First-principles data

Calculations on Sc/Mo co-substituted Pca2₁ ZrO<sub>2</sub> (Sc on 6.25% of cation sites, Mo on 3.12% of cation sites) (stress-free, one quasi-random Zr29Sc2MoO64 cell) with HSE06 hybrid DFT (remark: not checked against measurements) yield a mean optical permittivity of 4.70. Calculations on the gas-phase dissociative ionization e⁻ + SnMe2(OMe)2 → SnMe(OMe)2 + CH3⁺ + 2 e⁻ with PBE0-D3(BJ)//ωB97X-D3(BJ) (remark: not checked against measurements) yield a thermochemical threshold energy at 0 K of 12.77 eV. Calculations on the etch step (*N)3SiF + H2O(g) → (*N)2SiF(OH) + *NH (H2O breaking the Si-N back bond) on amorphous Si3N4 with 4.3 NH2 and 4.3 NH per nm² (at a site where one Si atom starts bonded to F at 1.59, N at 1.73, N at 1.76, N at 1.78 Å, 1.16 nm² cell) with HSE06-D3(BJ)//r²SCAN+rVV10 (remark: not checked against measurements; its edge-sharing tetrahedra may be unusually reactive; one patch of a glass that a learned potential made; one site of one small amorphous model; the surface is metastable, as it has a lower form) yield a reaction energy (from the separated reactants to the product) of -1.55 eV. Calculations on ZrO<sub>2</sub> in the tetragonal P42/nmc phase with 6.25% lanthanum and 6.25% tantalum substitution on the cation sublattice (stress-free, one quasi-random Zr28La2Ta2O64 cell) with DFT-LDA (remark: the same calculation in r2SCAN+rVV10 missed its lab check) yield an energy relative to the polar Pca21 phase of -5.8 meV per formula unit. With r²SCAN+rVV10, we obtain for Pbcn-phase HfO<sub>2</sub> with In substituting 18.8% of the cations, compensated by O vacancies at 4.69% of O sites (stress-free, one quasi-random Hf26In6O61 cell) a mean Bader charge of In of 1.97 e, a mean Bader charge of Hf of 2.73 e and a mean Bader charge of O of -1.36 e. Calculations on rutile TiO<sub>2</sub> with 2 Ti replaced by Al and 1 oxygen vacancy in a supercell of 16 formula units (lowest arrangement found, (110) film strained 50% of the way to the lattice of SnO2, space group Cm, the ideal rutile cell's axes a ≤ b) with r²SCAN+rVV10 (remark: not checked against measurements; the rutile cell can't hold a distortion that may lower it; for one orientation of the dopants; the cell is polar, so this may be a frozen ferroelectric's response; undoped rutile TiO2 comes out much too soft; includes local shifts around the defects) yield an ionic polarization from formal charges of 17.3 μC/cm². Calculations on the reaction SiH3* → SiH2* + H* on Si-terminated C49-TiSi2(021) (axes a < c < b) with rev-vdW-DF2 (remark: not checked against measurements) yield a reaction energy (each species adsorbed separately) of -0.03 eV. With r²SCAN + spin-orbit coupling + Boltzmann transport with a constant mean free path, we obtain for AuLuSi [P-6m2, no. 187] (r2SCAN structure) (remark: the same calculation in r2SCAN missed its lab check; the mean Hall coefficient's sign depends on the scattering that is assumed) an ordinary weak-field Hall coefficient at 295 K (negative if electron-like) (field along a) of -27.9 ×10⁻¹⁰ m³/C, an ordinary weak-field Hall coefficient at 295 K (negative if electron-like) (field along c) of 19.1 ×10⁻¹⁰ m³/C and an ordinary weak-field Hall coefficient at 295 K (negative if electron-like) (averaged over directions) of -12.2 ×10⁻¹⁰ m³/C. Calculations on Al<sub>0.75</sub>Sc<sub>0.25</sub>N in the flat-layer P6_3/mmc-type hexagonal structure (planarity imposed), 16.7% of cation sites occupied by Ga (clamped to the wurtzite phase's (0001) plane at +1% biaxial strain, one quasi-random Al28Sc12Ga8N48 cell) with DFT (PBEsol) (remark: not checked against measurements) yield a lattice constant a of 3.265 Å and a lattice constant c of 4.496 Å. With r²SCAN ΔSCF, we obtain for a Zn atom (neighbours O at 1.90, 1.90 and 1.96 Å; nearest metal Zn at 2.74 Å; 2.41 Å from the defect) at an O vacancy (charge +2; the missing O was bonded to 1 In, 1 Ga and 1 Zn; nearest metals Zn at 2.4 Å, In at 2.9 Å, Ga at 3.2 Å, Ga at 3.3 Å and Ga at 3.4 Å) in amorphous phase of In-Ga-Zn-O with 1:3:2 cation stoichiometry (remark: not checked against measurements; a learned potential made the glass; without the cell's charged background, about 0.2 eV higher per unit of positive charge) a core-level Zn 2p binding-energy shift (relative to its element's mean in the defect-free film) of 0.93 eV. Calculations on the [GeCl<sub>3</sub>(OH)<sub>3</sub>]²⁻ dianion in the aqueous phase (octahedral, singlet) with ωB97M-V/SMD//B3LYP-D4 with no outer waters yield a HOMO energy of -9.414 eV, a LUMO energy (may be a diffuse state) of 0.436 eV, a continuum solvation energy of -776.9 kJ/mol and a dipole moment (about the center of mass) of 1.33 D. With optB88-vdW//r²SCAN+rVV10, we obtain for MoO2Cl2 adsorbed on a full inhibitor layer of (dimethylamino)trimethylsilane (bound by SiMe3(NMe2) + H* → SiC3H9* + C2H7N; 3.4 per nm²) on amorphous InGaZnO4 with 6.9 OH per nm² (1.16 nm² cell) (remark: not checked against measurements; one patch of a glass that a learned potential made; the slab has a lower form) a molecular adsorption energy (negative if bound) of -0.41 eV. With DD-RSH-CAM, we obtain for Sn<sub>S</sub> in zinc-blende CdS [F-43m, no. 216] (remark: a further charge may be stable) a highest stable charge of 4 e and a lowest stable charge of -1 e. With ωB97M-V without VV10//ωB97X-D3(BJ), we obtain for gaseous GaMe(NHMe) (name: methyl(methylamido)gallium) (remark: not checked against measurements) a mean static electronic polarizability of 10.8 Å³. With transition-state theory on optB88-vdW//r²SCAN+rVV10 (no better than guessing on published processes), we obtain for the initial uptake of tricarbonyl(trimethylenemethane)ruthenium after the inhibitor acetylacetone (enol) (100 Pa; a layer with a one-molecule gap in each cell wherever it stays) on clean Ru(0001) vs. amorphous HfO<sub>2</sub> with 6.7 OH/nm² (precursor at 10 Pa) (remark: r2SCAN+rVV10 missed its lab check on sticking probabilities; first steps on ideal surfaces, not a film's selectivity; one patch of a glass that a learned potential made; this approach missed its lab check on selectivity; uptake on HfO2 may be too high; uptake on Ru(0001) is rough) a log10 of the uptake rate on Ru(0001) over that on HfO2 (350 °C) of 15.5. Calculations on the gas-phase reaction Hf(SMe)4 → Hf(SMe)3 + SMe with a collision-limit estimate on ωB97M(2)//PBE0-D3(BJ) (remark: not checked against measurements) yield a log10 of an upper bound on the high-pressure rate constant in s⁻¹ (200 °C) of -24.0, a log10 of an upper bound on the high-pressure rate constant in s⁻¹ (300 °C) of -16.4 and a log10 of an upper bound on the high-pressure rate constant in s⁻¹ (400 °C) of -11.1. Calculations on the reaction TiHF(g) + e⁻ → TiH⁻(g) + F(g) with B2GP-PLYP-D3(BJ)//ωB97X-D3(BJ) (remark: not checked against measurements) yield a thermochemical threshold energy at 0 K of 5.72 eV. Calculations on the gas-phase reaction HfCpCl3 + B(OH)(OSiH3)2 → Hf(OB(OSiH3)2)CpCl2 + HCl (second reactant: a molecular model of boron's hydroxyl; surface modeled: silica) with ωB97X-D3(BJ) yield a reaction entropy at 298 K and 1 bar of -33.6 J/(mol K) and a zero-point contribution to the reaction enthalpy of -12.8 kJ/mol. Calculations on an O vacancy with 2 of its neighboring O swapped for 2 N, near the a-Al<sub>2</sub>O<sub>3</sub>/a-InGaZnO<sub>4</sub> interface (2.0 Å into the amorphous Al2O3 from interface 1) with TASK (remark: one site in one model; one charge is only metastable; the glass itself may hold the carrier; includes a wider rearrangement of the stack; the same calculation in HSE06 missed its lab check) yield a transition level above valence band of amorphous InGaZnO4 (+4/+3) of -0.25 eV. With ωB97M(2)//PBE0-D3(BJ), we obtain for the gas-phase reaction SiF3(OCH2CF3) → SiF3 + OCH2CF3 (remark: not checked against measurements) a bond dissociation enthalpy at 298 K of 522.0 kJ/mol. With PBEsol ΔSCF on r²SCAN+rVV10 geometries, we obtain for a surface Ru atom (bonded to 9 Ru, and to N of the adsorbate; 1.2 Å below the adsorbate-free surface's top heavy atom) beside intact adsorbed 1,2,4-triazole on Ru(0001) surface with a 1/4 ML p(2×2) oxygen adlayer in hcp hollow sites (coverage 0.99 per nm²) (remark: its lab check passed, but had no case like this) a core-level Ru 3d5/2 binding energy (from the Fermi level, calibrated to one measured line) of 279.78 eV and a core-level Ru 3d5/2 binding-energy shift (relative to the substrate's own line) of -0.22 eV. Calculations on initially unpassivated RuAl(110) with oxygen adsorbed to an areal density of 4.0 atoms/nm² (1.00 nm² cell) with r²SCAN+rVV10 (remark: r2SCAN+rVV10's magnetism here may be an artefact; this coverage is unstable against its neighbours, or a lower structure was missed) yield a mean Bader charge (added O bonded to 2 Al and 2 Ru) of -1.48 e, a mean O-Ru bond length (added O bonded to 2 Al and 2 Ru) of 2.332 Å and a mean O-Al bond length (added O bonded to 2 Al and 2 Ru) of 1.814 Å. With RPBE on rescaled r²SCAN geometries, we obtain for one Cl atom captured by the Zr monovacancy in NZr [Fm-3m, no. 225] (Cl next to 6 N and 4 Zr, including the vacancy's formation, Cl taken from Cl2 gas, removed Zr referred to the pure element) (remark: not checked against measurements) a solution energy (without zero-point energy) of 5.83 eV and a solution energy (with zero-point energy from r2SCAN) of 5.87 eV. Calculations on Au_5 cluster adsorbed on Al(111) (lowest form found, unreacted with the surface) with RPBE (remark: the same calculation in r2SCAN+rVV10 missed its lab check; a larger cell may hold a lower, longer shape) yield a binding energy per atom against isolated adatoms (positive if bound) of 0.01 eV, an energy to detach one atom as an isolated adatom of 0.01 eV, an energy per atom relative to the bulk metal of -0.43 eV, a binding energy per atom against free atoms (positive if bound) of 2.89 eV and an energy to split into adsorbed clusters of 3 and 2 atoms of -0.08 eV.